Calculated properties

With r²SCAN with HSE06 band edges, we obtain for L21 SnTiRu2 a p type limit above valence band of -1.83 eV and a n type limit below conduction band of 0.21 eV.